Simulation summary

Cobalt on the iron site in tetragonal FeCu4S4 [#121] (substituted fraction x = 1/4) was studied in HSE06 hybrid DFT (remark: doubtful: it includes the strain energy of another functional's geometry), where its energy of substitution equals 0.79 eV.
Al substituting for Ga (next to 8 Ta) in Ta6Ga5 [P63/mmc] (1 in 20) was studied in HSE06 hybrid DFT, where its energy of substitution equals 0.10 eV.
Within HSE06 hybrid DFT, S substituting for As in B4P2AsSb [Cm] (1 in 4) (remark: doubtful: it includes the strain energy of another functional's geometry) is found to have an energy of substitution of 1.61 eV.
Tin on the titanium site in D019 Ti3In [#194] (substituted fraction x = 1/18) was studied in PET-OMAD-S (machine-learned potential), where its energy of substitution equals -0.11 eV.